## gas-phase dissociation ZrCp(NMe2)2⁻ → ZrCp(NMe2)⁻ + NMe2
ωB97M-V//ωB97X-D3(BJ) results
remark: not checked against measurements; a ground state's spin is unsure; more diffuse functions might bind the anion more; the ion is at best metastable
reaction energy for dissociation at 0 K: 3.65 eV

## gas-phase dissociation InH(OEt)⁺ → InH + OEt⁺ (rearranged)
ωB97M-V//ωB97X-D3(BJ) results
remark: not checked against measurements
reaction energy for dissociation at 0 K: 1.27 eV

## the gas-phase dissociation GeCpCl3⁺ → GeCpCl2⁺ + Cl
ωB97M-V//ωB97X-D3(BJ) results
remark: not checked against measurements
reaction energy for dissociation at 0 K: 2.52 eV

## gas-phase dissociation AsHEt⁻ → AsH + C2H5⁻
ωB97M-V//ωB97X-D3(BJ) results
remark: not checked against measurements
reaction energy for dissociation at 0 K: 3.61 eV

## gas-phase dissociation Zr(NH2)2(NMe2)⁺ → Zr(NH2)2⁺ + NMe2
ωB97M-V//ωB97X-D3(BJ) results
remark: not checked against measurements
reaction energy for dissociation at 0 K: 4.43 eV

## gas-phase elimination of atomic iodine from VI$_3$⁺ yielding VI$_2$⁺
ωB97M-V//ωB97X-D3(BJ) results
remark: not checked against measurements; includes a large, rough spin-orbit shift; unsure, as CCSD(T) disagrees
reaction energy for dissociation at 0 K: 1.79 eV

## gas-phase dissociation Si(vinyl)Cl2⁻ → SiCl2 + C2H3⁻
ωB97M-V//ωB97X-D3(BJ) results
remark: not checked against measurements
reaction energy for dissociation at 0 K: 3.94 eV

## Ge⁻ + CF$_3$ dissociation channel of gaseous Ge(CF$_3$)⁻
ωB97M-V//ωB97X-D3(BJ) results
remark: not checked against measurements
reaction energy for dissociation at 0 K: 3.16 eV

## reaction RhClBr$_2$⁺(g) → RhBr$_2$(g) + Cl⁺(g)
ωB97M-V//ωB97X-D3(BJ) results
remark: not checked against measurements; a ground state's spin is unsure; the ion may have a lower form
reaction energy for dissociation at 0 K: 5.21 eV

## gas-phase dissociation CH3C≡CH⁺ → CH2C≡CH + H⁺, parent molecule: propyne
ωB97M-V//ωB97X-D3(BJ) results
remark: not checked against measurements
reaction energy for dissociation at 0 K: 7.25 eV

## gas-phase dissociation CHF2CF2CH2F⁻ (in loosely held pieces) → CHF2CF2CHF⁻ (as loosely held pieces) + H, parent molecule: 1,1,2,2,3-pentafluoropropane
ωB97M-V//ωB97X-D3(BJ) results
remark: not checked against measurements; the ion is at best metastable
reaction energy for dissociation at 0 K: 1.72 eV

## reaction SiHI$_2$⁺(g) → SiHI(g) + I⁺(g)
ωB97M-V//ωB97X-D3(BJ) results
remark: not checked against measurements
reaction energy for dissociation at 0 K: 4.71 eV